a film of Ga on amorphous ZrO2 was studied in DFT (r2SCAN) (remark: a learned potential made the glass; this method failed a lab check: effective work function on HfO₂), where its effective work function equals 3.970 eV.
Within DFT (r2SCAN), a film of Fe3Ir on amorphous SiO2 (remark: a learned potential made the glass) is found to have an effective work function of 4.357 eV and a work function Φ of the detached electrode of 4.266 eV.
Within DFT (r2SCAN), a film of Os3Sr on amorphous HfSiO4 (remark: a learned potential made the glass; this method failed a lab check: effective work function on HfO₂) is found to have an effective work function of 3.638 eV.
Within DFT (r2SCAN), a film of crystalline Zr3AlN4 on amorphous HfSiO4, with 4.5 O/nm² at the interface (remark: a learned potential made the glass; this method failed its lab check) is found to have an effective work function of 4.140 eV.
Within DFT (r2SCAN), a film of crystalline Pt3W on amorphous Al2O3, with 7 O/nm² at the interface (remark: a learned potential made the glass; this method failed its lab check) is found to have an effective work function of 6.538 eV.
a film of Re3Sc on amorphous ZrO2 was studied in DFT (r2SCAN) (remark: a learned potential made the glass; this method failed a lab check: effective work function on HfO₂), where its effective work function equals 3.780 eV.
Within DFT (r2SCAN), a film of Pd on amorphous Al2O3 (remark: a learned potential made the glass; this method failed a lab check: effective work function on HfO₂) is found to have an effective work function of 5.032 eV.
a film of crystalline Mo3WC4 on amorphous HfSiO4, with 4.5 O/nm² at the interface was studied in DFT (r2SCAN) (remark: a learned potential made the glass; this method failed its lab check), where its effective work function equals 4.711 eV.
a film of largely disordered LaTc on amorphous Al2O3, with 4.5 O/nm² at the interface was studied in DFT (r2SCAN) (remark: a learned potential made the glass; this method failed its lab check), where its effective work function equals 2.979 eV.
a film of crystalline TaTiC2 on amorphous HfSiO4, with 7 O/nm² at the interface was studied in DFT (r2SCAN) (remark: a learned potential made the glass; this method failed its lab check), where its effective work function equals 3.976 eV.
largely disordered PbW on amorphous ZrO2 with 2 O/nm² between them was studied in DFT (r2SCAN) (remark: a learned potential made the glass; this method failed its lab check), where its effective work function equals 4.077 eV.
Within DFT (r2SCAN), a film of largely disordered Ba3Ru on amorphous HfO2 (remark: a learned potential made the glass; this method failed its lab check) is found to have an effective work function of 3.253 eV.